Calculated properties

Cl$_3$NSr$_3$ (No. 221) by PBE+D3 -> linear birefringence (e-ray index minus o-ray index) 0.000
GaAs (gallium monoarsenide), on the lattice of GaP by DFT (PBE) -> linear birefringence (e-ray index minus o-ray index) 0.000
ZnTe (F-43m) by DFT-LDA -> linear birefringence (e-ray index minus o-ray index) 0.000
AsCa$_3$I$_3$ perovskite by DFT-LDA -> linear birefringence (e-ray index minus o-ray index) 0.000, softest optical mode frequency at q = 0 (negative if unstable) 23.73 1/cm
yttrium gallium aluminum nitride YGaAl$_2$N$_4$ (No. 156) by DFT (PBE) (remark: doubtful) -> linear birefringence (e-ray index minus o-ray index) -0.095
magnesium zinc oxide MgZnO$_2$ (No. 166), -1% uniaxial strain along [0001] by DFT (PBEsol) (remark: doubtful) -> linear birefringence (e-ray index minus o-ray index) -0.046
GeO$_4$Si (No. 216), on the lattice of ZrSiO4 by DFT (PBEsol) -> linear birefringence (e-ray index minus o-ray index) 0.000
Se$_3$TeZn$_4$ (No. 215) by DFT-LDA -> linear birefringence (e-ray index minus o-ray index) 0.000